DFT results

Q: What does r2SCAN give for Mn3FeRh2As3 (Amm2)?
A: The formation enthalpy is -0.42 eV atom⁻¹.

Task: estimate the r2SCAN result for Cu2InAlSeS3 (P1, No. 1).
Answer: formation enthalpy -0.77 eV atom⁻¹

Task: estimate the r2SCAN result for TiRhGe (Pnma, No. 62).
Answer: formation enthalpy -0.82 eV atom⁻¹

Task: estimate the r2SCAN result for Al16Sn7VO32 (Cm).
Answer: formation enthalpy -2.69 eV atom⁻¹

Q: What does r2SCAN give for Mn4FeGe3 (P-31m, No. 162)?
A: The formation enthalpy is -0.18 eV atom⁻¹.

Q: What does HSE06 give for α-Al4SiC4?
A: The formation enthalpy is -0.15 eV atom⁻¹.

Task: estimate the r²SCAN+rVV10 result for SnTe (Pnma, No. 62).
Answer: formation enthalpy -0.27 eV atom⁻¹
Experiment gives SnTe (Fm-3m) a formation enthalpy of -60.7 kJ/mol (298 K).

Q: What does r2SCAN give for La3Ni3Si (C2/m, No. 12)?
A: The formation enthalpy is -0.45 eV atom⁻¹.

Q: What does vdW-DF-cx give for K2MgGeTe4 (I-42m, No. 121)?
A: The formation enthalpy is -0.71 eV atom⁻¹.

Q: What does r²SCAN+rVV10 give for BiZrO4 (P-1, No. 2)?
A: The formation enthalpy is -2.44 eV atom⁻¹.

Task: estimate the r2SCAN result for ScCr6Ge6 (Amm2, No. 38).
Answer: formation enthalpy -0.17 eV atom⁻¹

Q: What does r2SCAN give for Nb2MoB2 (P4/mbm, No. 127)?
A: The formation enthalpy is -0.72 eV atom⁻¹.

Q: What does r2SCAN give for Sc32CuSb31 (Im-3m, No. 229)?
A: The formation enthalpy is -0.66 eV atom⁻¹.

Q: What does r2SCAN give for zinc-blende CdSe (NM calculation)?
A: The formation enthalpy is -0.77 eV atom⁻¹.
When CdSe (hexagonal, P63mc) is measured, the formation enthalpy is -144.8 kJ/mol, or -0.7504 eV/atom (298 K).

Task: estimate the r²SCAN+rVV10 result for Ru5Rh7 (Amm2, No. 38).
Answer: formation enthalpy 0.02 eV atom⁻¹

Q: What does r²SCANh give for Cs3As2Br9 (P-3m1)?
A: The formation enthalpy is -1.24 eV atom⁻¹.